Computed values

Au1 Pd4 Sn1 in C2; DFT (r2SCAN); formation energy from the elements -0.33 eV/atom
CsKMgSe2 in I-4m2; HSE12; calculated minimum direct band gap 2.851 eV; median of the optical transition energies 6.405 eV